DFT results

SevenNet-l3i5 (machine-learned potential) predicts that a neutral gallium vacancy (VGa) (site 2 of 2) in trigonal InGa₂Al₃N₆ [P3m1] (36-atom cell, chemical potentials of the pure elements) has a ΔE_f of 6.9 eV.
LDA predicts that a neutral tellurium antisite on the selenium site (TeSe) (site 1 of 2) in trigonal ordered InTe₀.₂₅Se₀.₅S₀.₂₅ [P3m1] (32-atom cell, chemical potentials of the pure elements) has a ΔE_f of 0.4 eV.
SevenNet-l3i5 (machine-learned potential) predicts that a neutral Cd vacancy (site 1 of 2) in Cd2TiSnO6 [R3] (40-atom cell, from the pure elements) has a ΔE_f of 4.0 eV.
PET-MAD-S 1.6 (machine-learned potential) gives a neutral Ti vacancy in TiTaAlC [P63mc] (32-atom cell, from the pure elements) a ΔE_f of 4.6 eV.
revTPSS predicts that a neutral antimony vacancy (VSb) (site 6 of 6) in monoclinic GaAl₅Sb₆ [Pm] (24-atom cell, chemical potentials of the pure elements) (remark: doubtful: it includes the strain energy of another functional's geometry) has a ΔE_f of 3.2 eV.
r²SCAN predicts that a neutral aluminum vacancy (VAl) in trigonal B₂AlAsSb₂ [P3m1] (24-atom cell, chemical potentials of the pure elements) (remark: doubtful: it includes the strain energy of another functional's geometry) has a ΔE_f of 2.2 eV.
PBEsol predicts that a neutral hafnium vacancy (VHf) in tetragonal ordered Hf₀.₅Zr₀.₅O₂ [P4̄m2] (24-atom cell, chemical potentials of the pure elements) (remark: doubtful: it includes the strain energy of another functional's geometry) has a ΔE_f of 17.1 eV.
MACE-MPA-0 (machine-learned potential) predicts that a neutral O interstitial in BiSb3Te6 [Cm] (30-atom cell, from the pure elements) (remark: doubtful: it includes the strain energy of another functional's geometry) has a ΔE_f of -0.7 eV.
PBE predicts that a neutral silicon vacancy (VSi) (next to 5 Co, 2 Ir and 6 Si) in rhombohedral IrCo₃Si₄ [R3] (32-atom cell, chemical potentials of the pure elements) has a ΔE_f of 2.0 eV.
PBEsol predicts that a neutral silicon vacancy (VSi) in orthorhombic titanium monosilicide [Cmmm] ((010) biaxial strain ε = +0.8%, 32-atom cell, Si-rich limit) has a ΔE_f of 2.3 eV.
PBE+D3(BJ) predicts that a neutral Mo vacancy in WMoS3Se [P3m1] (24-atom cell, from the pure elements) has a ΔE_f of 5.8 eV.
PET-MAD-S 1.6 (machine-learned potential) predicts that a neutral silicon vacancy (VSi) (site 1 of 5) in monoclinic Co₃Ni₂Si₁₀ [C2/m] (45-atom cell, chemical potentials of the pure elements) has a ΔE_f of 2.3 eV.
PET-OMAD-S+D3(BJ) (machine-learned potential) predicts that a neutral antimony vacancy (VSb) in trigonal magnesium antimonide (supercell size: 45 atoms, chemical potential limit: Mg-rich) has a ΔE_f of 1.2 eV.
PBEsol predicts that a neutral magnesium antisite on the zinc site (MgZn) in trigonal MgHgZnTe₃ [P3m1] (24-atom cell, chemical potentials of the pure elements) has a ΔE_f of -0.9 eV.
PET-OMat-S+D3(BJ) (machine-learned potential) predicts that a neutral In-on-As antisite (site 1 of 2) in In5P2As2Sb [Cm] (30-atom cell, from the pure elements) has a ΔE_f of 2.0 eV.
r²SCAN gives a neutral Co vacancy in ZrTiCoSi2 [I-4m2] (25-atom cell, from the pure elements) (remark: doubtful: it includes the strain energy of another functional's geometry) a ΔE_f of 2.1 eV.